the gas-phase dissociation CuCl(vtms)⁺ (rearranged) → CuCl + SiMe3(vinyl)⁺, vtms: vinyltrimethylsilane by ωB97M-V//ωB97X-D3(BJ) (remark: not checked against measurements; the double hybrid and the other functionals disagree) → dissociation energy at 0 K 2.05 eV
unimolecular decomposition of the isolated AcOH cation to HOCO + CH3⁺, parent molecule: acetic acid by ωB97M-V//ωB97X-D3(BJ) (remark: not checked against measurements) → dissociation energy at 0 K 3.39 eV
gas-phase dissociation AlCl(OSiMe3)⁺ (rearranged) → Al(OSiMe3) + Cl⁺ by ωB97M-V//ωB97X-D3(BJ) (remark: not checked against measurements) → dissociation energy at 0 K 9.20 eV
gas-phase dissociation GeMe(OH)3⁺ → GeMe(OH)2 + OH⁺ by ωB97M-V//ωB97X-D3(BJ) (remark: not checked against measurements) → dissociation energy at 0 K 7.32 eV
gas-phase dissociation Rh(NH2)(chd)⁻ → Rh(NH2)⁻ + chd, chd: 1,3-cyclohexadiene by ωB97M-V//ωB97X-D3(BJ) (remark: not checked against measurements; spin-contaminated) → dissociation energy at 0 K 2.35 eV
gas-phase fragmentation [Ir(PF3)]⁻ → [PF3]⁻ + Ir by ωB97M-V//ωB97X-D3(BJ) (remark: not checked against measurements; includes a large, rough spin-orbit shift; unsure, as CCSD(T) disagrees; a ground state's spin is unsure) → dissociation energy at 0 K 3.71 eV
H⁺ elimination from HfH2F⁺ in vacuum to yield HfHF by ωB97M-V//ωB97X-D3(BJ) (remark: not checked against measurements; spin-contaminated) → dissociation energy at 0 K 9.19 eV
reaction TiHCl2⁺(g) → TiHCl⁺(g) + Cl(g) by ωB97M-V//ωB97X-D3(BJ) (remark: not checked against measurements; a ground state's spin is unsure) → dissociation energy at 0 K 3.57 eV